{"formula": "delafossite CuAlO2", "sg": "R-3m", "xc": "HSE06+BSE", "binding energy of the lowest zero-momentum exciton [eV]": 0.547, "spectral position of the lowest-energy bright exciton [eV]": 3.626, "n(589 nm) with excitonic effects": 2.448}